Computed values

1. hydrolysis of the Zr–O bond in the ZrO2 cluster model ZrF3-OZr(OH)3 by H2O in aqueous solution, hydrolysis in pure water, 3 additional explicit water molecules: PBE0-D3(BJ)/SMD//B3LYP-D4 (remark: this method missed its lab check; the metal has fewer neighbors than in many solids, so may react far more easily than its film; the metal may hold too few waters; ωB97M-V's barriers on metals are below measured ones; forms with a further bridge, which can be much lower, were left out) activation free energy at 25 °C (largest rise from the reactants or any earlier minimum) 48.1 kJ/mol, per-bond log10 TST rate (rate in s⁻¹) in water alone at T = 25 °C 4.4